{"compound": "Cs₂PaF₆", "space_group": "Cmcm", "method": "DFT (r2SCAN)", "maximum local magnetic moment [Bohr magnetons]": 0.80, "μ_0M_s [T]": 0.00, "energy of the lowest non-ferromagnetic order relative to the ferromagnetic state [meV per magnetic atom]": -2}
{"compound": "ZrTi₂Bi", "space_group": "Cmcm", "method": "r2SCAN+rVV10", "maximum local magnetic moment [Bohr magnetons]": 0.69, "μ_0M_s [T]": 0.00, "abs(P(E_F)) [%]": 0.00, "energy of the lowest non-ferromagnetic order relative to the ferromagnetic state [meV per magnetic atom]": -23}
{"compound": "MgMn2Rh2O8", "space_group": "Imm2", "method": "r2SCAN+U", "remark": "the magnetic order is undecided", "maximum local magnetic moment [Bohr magnetons]": 2.71, "μ_0M_s [T]": 0.00, "energy of the lowest non-ferromagnetic order relative to the ferromagnetic state [meV per magnetic atom]": 0.0}
{"compound": "LaCrSe3", "space_group": "Pnma", "method": "DFT (r2SCAN)", "maximum local magnetic moment [Bohr magnetons]": 2.94, "μ_0M_s [T]": 0.00, "energy of the lowest non-ferromagnetic order relative to the ferromagnetic state [meV per magnetic atom]": -2}
{"compound": "Zn₂NiSeO₆", "space_group": "R3", "method": "r2SCAN+U", "maximum local magnetic moment [Bohr magnetons]": 1.69, "μ_0M_s [T]": 0.00, "energy of the lowest non-ferromagnetic order relative to the ferromagnetic state [meV per magnetic atom]": -1}
{"compound": "Ni₂Mn₃O₈", "space_group": "C2/m", "method": "r2SCAN+U+rVV10", "maximum local magnetic moment [Bohr magnetons]": 2.58, "μ_0M_s [T]": 0.46, "energy of the lowest non-ferromagnetic order relative to the ferromagnetic state [meV per magnetic atom]": -56}
{"compound": "CuHgMn₂O₆", "space_group": "P1̄", "method": "HSEsol", "remark": "the magnetic order is undecided", "maximum local magnetic moment [Bohr magnetons]": 2.57, "μ_0M_s [T]": 0.00, "energy of the lowest non-ferromagnetic order relative to the ferromagnetic state [meV per magnetic atom]": 0.0}
{"compound": "MnFe₂Ge₃", "space_group": "Cmmm", "method": "DFT (r2SCAN)", "maximum local magnetic moment [Bohr magnetons]": 2.52, "μ_0M_s [T]": 0.00, "abs(P(E_F)) [%]": 0.00, "energy of the lowest non-ferromagnetic order relative to the ferromagnetic state [meV per magnetic atom]": -8}
{"compound": "MnMoN₂", "space_group": "Pbcm", "method": "DFT (r2SCAN)", "maximum local magnetic moment [Bohr magnetons]": 3.82, "μ_0M_s [T]": 0.00, "energy of the lowest non-ferromagnetic order relative to the ferromagnetic state [meV per magnetic atom]": -305}
{"compound": "Sc5Pb3", "space_group": "P63/mcm", "method": "DFT (r2SCAN)", "remark": "the magnetic order is undecided", "maximum local magnetic moment [Bohr magnetons]": 0.08, "μ_0M_s [T]": 0.03, "abs(P(E_F)) [%]": 10, "energy of the lowest non-ferromagnetic order relative to the ferromagnetic state [meV per magnetic atom]": 0.0}
{"compound": "V4O9", "space_group": "Pnma", "method": "r2SCAN+U", "remark": "the magnetic order is undecided", "maximum local magnetic moment [Bohr magnetons]": 0.68, "μ_0M_s [T]": 0.15, "abs(P(E_F)) [%]": 100, "energy of the lowest non-ferromagnetic order relative to the ferromagnetic state [meV per magnetic atom]": 3}
{"compound": "ZrAg₂", "space_group": "I4/mmm", "method": "DFT (r2SCAN)", "maximum local magnetic moment [Bohr magnetons]": 0.37, "μ_0M_s [T]": 0.00, "abs(P(E_F)) [%]": 0.00, "energy of the lowest non-ferromagnetic order relative to the ferromagnetic state [meV per magnetic atom]": -6.5}
{"compound": "GdCo₂", "space_group": "Fd3̄m", "method": "DFT (r2SCAN)", "maximum local magnetic moment [Bohr magnetons]": 7.41, "μ_0M_s [T]": 1.27, "abs(P(E_F)) [%]": 77, "energy of the lowest non-ferromagnetic order relative to the ferromagnetic state [meV per magnetic atom]": -119, "measured": "saturation magnetisation 0.503 T (MgCu2 type, 298 K)"}
{"compound": "VPt₈", "space_group": "I4/mmm", "method": "DFT (r2SCAN)", "remark": "the magnetic order is undecided", "maximum local magnetic moment [Bohr magnetons]": 0.58, "μ_0M_s [T]": 0.01, "abs(P(E_F)) [%]": 13, "energy of the lowest non-ferromagnetic order relative to the ferromagnetic state [meV per magnetic atom]": 2}
{"compound": "Cs₄IrO₅", "space_group": "I4", "method": "DFT (r2SCAN)", "maximum local magnetic moment [Bohr magnetons]": 1.02, "μ_0M_s [T]": 0.00, "energy of the lowest non-ferromagnetic order relative to the ferromagnetic state [meV per magnetic atom]": -3}
{"compound": "MnAlSnO5", "space_group": "Pnnm", "method": "r2SCAN+U", "maximum local magnetic moment [Bohr magnetons]": 3.40, "μ_0M_s [T]": 0.00, "energy of the lowest non-ferromagnetic order relative to the ferromagnetic state [meV per magnetic atom]": -30}
{"compound": "A15 V₃Pt", "space_group": "Pm3̄n", "method": "DFT (r2SCAN)", "maximum local magnetic moment [Bohr magnetons]": 0.91, "μ_0M_s [T]": 0.00, "abs(P(E_F)) [%]": 0.00, "energy of the lowest non-ferromagnetic order relative to the ferromagnetic state [meV per magnetic atom]": -36}
{"compound": "TaV₄Sb₄", "space_group": "I4/m", "method": "r2SCAN+rVV10", "maximum local magnetic moment [Bohr magnetons]": 1.35, "μ_0M_s [T]": 0.00, "abs(P(E_F)) [%]": 0.00, "energy of the lowest non-ferromagnetic order relative to the ferromagnetic state [meV per magnetic atom]": -55}
{"compound": "KNiSbO₄", "space_group": "Cm", "method": "r2SCAN+U", "maximum local magnetic moment [Bohr magnetons]": 1.68, "μ_0M_s [T]": 0.00, "energy of the lowest non-ferromagnetic order relative to the ferromagnetic state [meV per magnetic atom]": -5}
{"compound": "Ag2V2O7", "space_group": "P-1", "method": "r2SCANh", "maximum local magnetic moment [Bohr magnetons]": 0.49, "μ_0M_s [T]": 0.00, "energy of the lowest non-ferromagnetic order relative to the ferromagnetic state [meV per magnetic atom]": -172}
{"compound": "CrMnSb2", "space_group": "P-3m1", "method": "DFT (r2SCAN)", "maximum local magnetic moment [Bohr magnetons]": 3.95, "μ_0M_s [T]": 0.95, "abs(P(E_F)) [%]": 64, "energy of the lowest non-ferromagnetic order relative to the ferromagnetic state [meV per magnetic atom]": 53}
{"compound": "Mn5Fe2", "space_group": "C2/c", "method": "DFT (r2SCAN)", "maximum local magnetic moment [Bohr magnetons]": 3.58, "μ_0M_s [T]": 0.00, "abs(P(E_F)) [%]": 0.00}
{"compound": "orthorhombic La2CoO4", "space_group": "Cmce", "method": "DFT (r2SCAN)", "maximum local magnetic moment [Bohr magnetons]": 2.38, "μ_0M_s [T]": 0.00, "energy of the lowest non-ferromagnetic order relative to the ferromagnetic state [meV per magnetic atom]": -101, "measured": "ordered moment 2.9 μB (for Co)"}
{"compound": "GdAsTe", "space_group": "Pnma", "method": "DFT (r2SCAN)", "maximum local magnetic moment [Bohr magnetons]": 7.05, "μ_0M_s [T]": 0.00, "energy of the lowest non-ferromagnetic order relative to the ferromagnetic state [meV per magnetic atom]": -6}